Simulation summary

1. pristine (010) facet of Pnma NiSi (smallest lattice constant b), surface Ni atom (bonded to H and 4 Si; 0.2 Å above the adsorbate-free surface's top heavy atom) beside intact adsorbed SiHMe3, θ = 0.89 nm⁻²: r²SCAN ΔSCF on r²SCAN+rVV10 geometries (remark: its lab check passed, but had no case like this; the thin slab distorts; the surface is metastable, as it has a lower form) Ni 2p3/2 binding energy shift relative to the substrate peak -0.66 eV, Ni 2p3/2 CLS in the initial-state approximation, relative to the substrate peak -0.67 eV, relaxation contribution to the Ni 2p3/2 chemical shift with respect to the substrate peak 0.01 eV